Crystal  Space group  Method  Remark  Calculated excess of the least direct gap over the band gap by DD-RSH-CAM [eV]
kesterite-type Cu2ZnSiTe4  -  DD-RSH-CAM with spin-orbit coupling  -  0.24
Sr2La2O5  #64  DD-RSH-CAM with spin-orbit coupling  -  0.02
Mg4ZnSe5  #36  DD-RSH-CAM with spin-orbit coupling  -  0.00
AgInGeSe4  I-4  DD-RSH-CAM with spin-orbit coupling  -  0.00
niningerite (MgS)  -  DD-RSH-CAM  -  1.02
CsBSe3  #14  DD-RSH-CAM with spin-orbit coupling  -  0.11
Ca3Nb6O11  #164  DD-RSH-CAM with spin-orbit coupling  -  0.40
scheelite SrWO4  #88  DD-RSH-CAM with spin-orbit coupling  -  0.00
TlAlSiO4  #14  DD-RSH-CAM with spin-orbit coupling  -  0.06
Cd2Nb2O7  #227  DD-RSH-CAM with spin-orbit coupling  -  0.39
Ca4ZnO5  #166  DD-RSH-CAM with spin-orbit coupling  -  0.02
MgGe2O5  Pbam  DD-RSH-CAM with spin-orbit coupling  -  0.00
delafossite-type NdCuO2  -  DD-RSH-CAM  4f levels left out  0.08
scheelite-type AgReO4  -  DD-RSH-CAM with spin-orbit coupling  -  0.15
Cu2SiS3  #36  DD-RSH-CAM with spin-orbit coupling  -  0.26
As2Se5  #43  DD-RSH-CAM with spin-orbit coupling  -  0.01